methylated amorphous SiO2 with 2.8 Si-CH3/nm² and 1.4 OH/nm² (model of SiOCH), reaction O-H* + Ru(EtCp)2 → O-Ru(EtCp)* + EtCpH (Ru(EtCp)2 = bis(ethylcyclopentadienyl)ruthenium) at a full inhibitor layer of tris(dimethylamino)(methyl)silane (bound by SiMe(NMe2)3 + H* → SiC5H15N2* + C2H7N; 0.7 per nm²), 1.45 nm² cell by r2SCAN+rVV10 (remark: one patch of a glass that a learned potential made; the slab may have a lower form) => Bader charge of the reacting O atom at the transition state -1.45 e, Bader charge of the reacting H atom at the transition state 0.42 e, Bader charge of the reacting Ru atom at the transition state 0.81 e, Bader charge of the reacting C atom at the transition state -0.18 e
bare amorphous Al2O3 surface, reaction Hf(NMe2)4 → Hf(NMe2)3* + NMe2* (Hf(NMe2)4 = tetrakis(dimethylamido)hafnium) at a full inhibitor layer of (dimethylamino)trimethylsilane (bound by SiMe3(NMe2) → SiC4H12N* + CH3*; 0.9 per nm²), 1.11 nm² cell by r2SCAN+rVV10 (remark: an unconfirmed saddle; one patch of a glass that a learned potential made) => Bader charge of the reacting O atom at the transition state -1.63 e, Bader charge of the reacting Al atom at the transition state 2.56 e, Bader charge of the reacting Hf atom at the transition state 2.48 e, Bader charge of the reacting N atom at the transition state -1.45 e